DFT results

Task: estimate the r²SCAN result for CsH$_2$BrF$_8$ [No. 12].
Answer: electron effective mass 17.00 mₑ